When Ba5As2OS (Cmc2_1) is calculated with HSE, the calculated band gap Eg is 1.1 eV. We ran r²SCAN on MgNiRhAl (F-43m) and found that its calculated band gap Eg is 0.0 eV. When BPSe4 (I222) is calculated with HSE, the calculated band gap Eg is 1.8 eV. When Y5UN6 (C2/m) is calculated with HSE, the calculated band gap Eg is 0.0 eV. When BaTaSbO6 (P-31c) is calculated with HSE, the calculated band gap Eg is 4.6 eV. We ran r²SCAN on Sc3Mn2Ga9 (Immm) and found that its calculated band gap Eg is 0.0 eV. We ran GW (G0W0 from r²SCAN) on Bi2O2(SO4) (C2/c) and found that its calculated band gap Eg is 4.6 eV. When LiAgHgI4 (I-4) is calculated with HSE, the calculated band gap Eg is 2.6 eV. We ran HSE on RuSi2 (Cmce) and found that its calculated band gap Eg is 1.1 eV. We ran r²SCAN+rVV10 on AgHgCl (Pmn21) and found that its calculated band gap Eg is 0.3 eV. We ran r²SCAN on ScPdAgAu (I-4m2) and found that its calculated band gap Eg is 0.0 eV. When Na4ScSbO6 (C2) is calculated with HSE, the calculated band gap Eg is 4.8 eV.